Within ωB97X-D3(BJ), gaseous Al(CH3NCH2)(N(CH3)2)2 is found to have a dipole moment μ of 1.13 D.

a single gas-phase pair of neutral S and Rb atoms (μ < 0 if Rb is δ−, lowest-energy electronic solution found) was studied in scalar-relativistic r2SCAN, where its permanent dipole moment (PDM) at R = 1.8 Å equals 3.86 D, its permanent dipole moment (PDM) at R = 2 Å equals 5.82 D, its permanent dipole moment (PDM) at R = 2.2 Å equals 7.04 D and its permanent dipole moment (PDM) at R = 2.4 Å equals 8.09 D.